loss of one H atom from adsorbed CH3CH2OH to the Rh(111) surface, leaving CH3CHOH* and H*, at a CH2CHCH2 precoverage of 3.0 per nm², surface cell area 1.01 nm² by rev-vdW-DF2 (remark: this method missed its lab check on clean surfaces' barriers; any barrier to entering the layer is left out) => energy of the transition state relative to the gas-phase reactant 0.11 eV
hydroxylated (-111) face of monoclinic-phase HfO2 with singly coordinated OH at 2.3 nm⁻² and bridging OH at 2.3 nm⁻², band of the symmetric Hf-O stretch of OH bonded to two Hf (2 modes per cell) at the reacting site before the step O-H* + O-Hf(OH)3* → (O)2Hf(OH)2* + H2O (earlier: HfCl4 binds at O-H and loses Cl as HCl, then H2O replaces the grafted group's Cl with OH, releasing HCl (three times)), cell area 1.3 nm² by rev-vdW-DF2 (remark: such values missed their lab check in r2SCAN+rVV10; less sure, as it couples to atoms that were held) => harmonic wavenumber (intensity-weighted mean) 480 cm-1
amorphous In-Ga-Zn oxide (In:Ga:Zn = 1:4:1), Ga atom (bonded to 4 O; 3.89 Å from the defect) at interstitial H (charge -1; as H on metal; nearest metals Ga at 1.5 Å, Ga at 2.6 Å, Ga at 2.6 Å, In at 2.9 Å and Zn at 3.2 Å) by LAK on r²SCAN geometries (remark: such values missed their lab check; a learned potential made the glass; usually not the lowest form at this charge; includes a lasting rearrangement of the glass) => quadrupole coupling C_Q of ⁷¹Ga -15.6 MHz
polar orthorhombic (Pca21) Hf0.5Zr0.5O2 with Ti on 12.5% of the cation sites, (001) film at +2% biaxial strain, one quasi-random Hf14Zr14Ti4O64 cell, uniform polarization reversal with oxygen crossing the cation planes, through Pbcm by r²SCAN+rVV10 => mean travel of the anions relative to the cations 0.818 Å, effective charge of an anion over its travel -2.08 e